| crystal | space group | case | functional | distance from P to its nearest atom (in the bulk, charge -1) [Å] | Löwdin charge of P (in the bulk, charge -1) [e] |
|---|---|---|---|---|---|
| zinc sulphide (ZnS) | F-43m | P_S substitutional defect at a 30° Shockley partial with S core, Burgers vector 1/6⟨112⟩, line along ⟨110⟩, glide plane (111), core structure: glide set, unreconstructed, one defect per 15.2 Å of line | r²SCAN | 2.26 | -1.49 |